1. rock-salt TiN (Fm-3m, No. 225), (110) surface, 5.9 Å film: PBE DOS within ~0.2 eV of EF 0.485 states/eV per atom